DFT results

HSE06 run on Na2K2SSe (space group P4mm), neutral S monovacancy, 48-atom simulation cell (remark: doubtful: the result may have an error that comes from the set-up or the analysis) finished: avg. 1NN radial relaxation around the defect (+ outward, − inward) = 0.006 Å
r2SCAN run on Ga4P2AsSb (space group Pm), neutral Ga vacancy (next to 3 P and 1 Sb), 32-atom cell finished: avg. 1NN radial relaxation around the defect (+ outward, − inward) = -0.183 Å, maximum host-atom displacement = 0.719 Å
PBEsol run on WCr2 (space group Fd-3m), neutral Cr-on-W antisite, 24-atom cell finished: avg. 1NN radial relaxation around the defect (+ outward, − inward) = -0.020 Å, maximum host-atom displacement = 0.025 Å
r2SCAN run on BiSc4Te2Se (space group P2/m), neutral Te monovacancy (site 1 of 2), 32-atom simulation cell finished: avg. 1NN radial relaxation around the defect (+ outward, − inward) = 0.096 Å, maximum host-atom displacement = 0.100 Å
r2SCAN run on MgCd3SeTe3 (space group R3m), neutral Se vacancy, 32-atom cell finished: avg. 1NN radial relaxation around the defect (+ outward, − inward) = -0.130 Å, maximum host-atom displacement = 1.074 Å
r2SCAN+D3(BJ) run on SnHfSSe3 (space group P3m1), neutral S antisite on the Se site (site 1 of 6), 36-atom simulation cell finished: avg. 1NN radial relaxation around the defect (+ outward, − inward) = -0.035 Å, maximum host-atom displacement = 0.036 Å
r2SCAN run on GaIn4P2As3 (space group P1), neutral As monovacancy (site 3 of 3), 30-atom simulation cell finished: avg. 1NN radial relaxation around the defect (+ outward, − inward) = -0.222 Å, maximum host-atom displacement = 0.565 Å
HSE06 run on Cd2Zn2S3Se (space group Fmm2), neutral S vacancy (site 2 of 2), 32-atom cell finished: avg. 1NN radial relaxation around the defect (+ outward, − inward) = -0.077 Å, maximum host-atom displacement = 0.588 Å
HSE06 run on Co2VNbGe2 (space group Pm), neutral vanadium antisite on the Nb site (site 4 of 4), 48-atom simulation cell finished: avg. 1NN radial relaxation around the defect (+ outward, − inward) = -0.057 Å, maximum host-atom displacement = 0.058 Å
PBEsol run on SnPb6S3Se4 (space group P1), neutral Pb monovacancy (site 2 of 6), 28-atom simulation cell finished: avg. 1NN radial relaxation around the defect (+ outward, − inward) = 0.105 Å, maximum host-atom displacement = 0.334 Å
r2SCAN run on Pt2Nb3Ta3 (space group R32), neutral Nb monovacancy, 32-atom simulation cell finished: avg. 1NN radial relaxation around the defect (+ outward, − inward) = -0.033 Å, maximum host-atom displacement = 0.117 Å
HSE06 run on ZnCd6S7 (space group I-4m2), neutral S monovacancy (site 1 of 4), 28-atom simulation cell finished: avg. 1NN radial relaxation around the defect (+ outward, − inward) = -0.235 Å, maximum host-atom displacement = 0.804 Å
HSE06 run on BaPbHgO2Br2 (space group Cm), neutral Pb vacancy, 28-atom cell finished: avg. 1NN radial relaxation around the defect (+ outward, − inward) = 0.358 Å, maximum host-atom displacement = 0.551 Å
r2SCAN run on K2Sb2SeTe3 (space group P1), neutral Se antisite on the Sb site (site 1 of 2), 32-atom simulation cell finished: avg. 1NN radial relaxation around the defect (+ outward, − inward) = 0.058 Å, maximum host-atom displacement = 0.554 Å
r2SCAN run on PdCo7Si2Ge2 (space group Pm), neutral Co vacancy (site 5 of 7), 24-atom cell finished: avg. 1NN radial relaxation around the defect (+ outward, − inward) = -0.015 Å, maximum host-atom displacement = 0.186 Å
r2SCAN run on Ti2MnRh2CuGa2 (space group P-4m2), neutral Ga vacancy, 32-atom cell finished: avg. 1NN radial relaxation around the defect (+ outward, − inward) = -0.044 Å, maximum host-atom displacement = 0.112 Å
PBEsol run on GeSi2 (space group Fmmm), neutral Ge monovacancy (next to 4 Si), 60-atom simulation cell (remark: doubtful: a label or description may not fit the structure that was computed) finished: avg. 1NN radial relaxation around the defect (+ outward, − inward) = -0.575 Å
r2SCAN+D3(BJ) run on Sb6STe8 (space group Cm), neutral Te monovacancy (site 1 of 5), 30-atom simulation cell finished: avg. 1NN radial relaxation around the defect (+ outward, − inward) = -0.249 Å, maximum host-atom displacement = 0.447 Å
rev-vdW-DF2 run on In2Ga2SeTe3 (space group P3m1), neutral Se vacancy, 32-atom cell finished: avg. 1NN radial relaxation around the defect (+ outward, − inward) = 0.472 Å, maximum host-atom displacement = 0.927 Å
r2SCAN run on RuPt (space group P4/nmm), neutral Ru-on-Pt antisite, 36-atom cell finished: avg. 1NN radial relaxation around the defect (+ outward, − inward) = -0.032 Å, maximum host-atom displacement = 0.054 Å
r2SCAN run on Ga4ZnPt3Y2 (space group P-4m2), neutral Y monovacancy, 30-atom simulation cell finished: avg. 1NN radial relaxation around the defect (+ outward, − inward) = -0.010 Å, maximum host-atom displacement = 0.120 Å
PBEsol run on Fe2ThGe2 (space group I4/mmm), neutral Fe antisite on the Ge site, 25-atom simulation cell finished: avg. 1NN radial relaxation around the defect (+ outward, − inward) = -0.114 Å, maximum host-atom displacement = 0.114 Å
r2SCAN run on double perovskite IrLuBa2O6, neutral Ba monovacancy, 30-atom simulation cell finished: avg. 1NN radial relaxation around the defect (+ outward, − inward) = 0.059 Å, maximum host-atom displacement = 0.107 Å
r2SCAN run on Mn2CaNAs (space group Cmcm), neutral Mn antisite on the As site, 30-atom simulation cell finished: avg. 1NN radial relaxation around the defect (+ outward, − inward) = -0.012 Å, maximum host-atom displacement = 0.174 Å